{"formula": "atomic H adsorbed on Al-terminated γ-TiAl(110) precovered with 7.3 Br per nm²", "case": "lateral cell area: 1.37 nm²", "xc": "rev-vdW-DF2", "remark": "the surface itself rearranges; an adsorbed state may be short-lived; the layer has a lower arrangement that the search missed; may include a further rebuilding of the surface", "shortest bond from adsorbate H to surface Ti [Å]": 1.87, "shortest bond from adsorbate H to surface Al [Å]": 1.88}